First-principles data

With PBEsol ΔSCF on r²SCAN+rVV10 geometries, we obtain for a C atom (bonded to 2 H, C and Si) of intact adsorbed Si(nPr)Cl3 on adsorbate-free Mo (110) facet (coverage 0.89 per nm²) (remark: not checked against measurements; at best metastable, as a reacted form is lower) a core-level C 1s binding-energy shift (relative to C bonded to 2 H, C and Si in gaseous Si(nPr)Cl3, after adding the adsorbate-free surface's work function) of -1.15 eV. Calculations on an As(B) center in c-boron nitride with DD-RSH-CAM (remark: a further charge may be stable) yield a q_max (stable charge states) of 2 e and a lowest value of q among the stable charge states of 0.00 e.